compound & space group & system & method & remark & result \\
\hline
LiPd & P-6m2, no. 187 & - & LAK & not checked against measurements & ballistic conductance per unit area across the (0001) plane 0.284 ×10¹⁵ S/m²; ballistic conductance per unit area across the (10-10) plane 0.692 ×10¹⁵ S/m²; ballistic conductance per unit area across the (11-20) plane 0.741 ×10¹⁵ S/m²; ballistic conductance per unit area across the (10-11) plane 0.627 ×10¹⁵ S/m²; average Sharvin conductance per unit area over all plane orientations 0.614 ×10¹⁵ S/m² \\
β-Si3N4 & P63/m & vacancy of Si, charge -3, spin 1/2, about Cs symmetry, nucleus: Si with 4 N at 1.66 to 1.76 Å, 3.7 Å from the atom with the most spin, mean of 2 alike & PBEsol on HSE06 geometries & the isotropic part lacks core polarization & ²⁹Si isotropic hf coupling (Axx + Ayy + Azz)/3 0.55 MHz; ²⁹Si anisotropic hyperfine parameter b (with A∥ = a + 2b) -1.48 MHz \\
SiBr2* → SiBr* + Br* on the Si-terminated NbSi2(10-12) surface & - & - & RPBE//rev-vdW-DF2 & not checked against measurements & reaction energy with each species adsorbed separately -0.93 eV \\
ZnCl2(ads) on Rh(111) & - & - & r2SCAN+rVV10//rev-vdW-DF2 & the same calculation in rev-vdW-DF2 missed its lab check; some starts fell apart, so it may be short-lived; the slab's lower magnetic state isn't used & binding energy to the surface (negative if bound) -2.27 eV; formation energy with Zn(s), HCl(g) and H2(g) as reference states -3.00 eV \\